Simulation summary

TaW2SnS8 (space group #156), +2% uniaxial strain along [11-20]
functional: r2SCAN+D3(BJ)
cell parameter a: 3.307 angstrom
c: 24.49 angstrom
theoretical density: 6.531 g/cm3
average nearest-neighbor distance: 2.455 angstrom
smallest first-neighbour distance of tin: 2.503 angstrom
longest Sn bond length in the first coordination shell: 2.537 angstrom

Ga4AlB3N8 (space group #25)
functional: r2SCAN
cell parameter a: 2.914 angstrom
lattice constant b: 5.862 angstrom
c: 8.492 angstrom
theoretical density: 5.156 g/cm3
average nearest-neighbor distance: 1.751 angstrom

Ni3Pd3InSn (space group #6), +2% biaxial strain in the (010) plane
functional: r2SCAN
cell parameter a: 5.600 angstrom
lattice constant b: 4.317 angstrom
c: 5.624 angstrom
theoretical density: 10.25 g/cm3
average nearest-neighbor distance: 2.653 angstrom
smallest first-neighbour distance of indium: 2.700 angstrom

Ca6SiGeO2 (space group #123)
functional: PBEsol
cell parameter a: 4.664 angstrom
c: 9.327 angstrom
theoretical density: 3.055 g/cm3
average nearest-neighbor distance: 2.524 angstrom